Computed values

Formula & System & Theory & Remark & Result \\
\hline
hydroxylated α-cristobalite SiO$_2$(101) (single silanols, 4.9 OH/nm²) & Cl atom (bonded to Nb; Cl-Nb 2.26 Å) of intact adsorbed NbCl5, coverage 0.61 per nm² & PBEsol ΔSCF on r2SCAN+rVV10 geometries & its lab check passed, but had no case like this & Cl 2p3/2 core-electron binding energy (CEBE) from the adsorbate-free substrate's vacuum level on a scale anchored to one measured line 205.23 eV \\
amorphous InGaZnO4 (cooled at 3 K/ps) & O atom (bonded to 1 In, 2 Ga and 1 Zn at 1.88 to 2.45 Å), defect-free, quenched sample 1 & DFT (r2SCAN) & such values missed their lab check; a learned potential made the glass & nuclear quadrupole coupling constant C_Q of ¹⁷O -5.10 MHz; asymmetry parameter η of the electric field gradient tensor 0.88 \\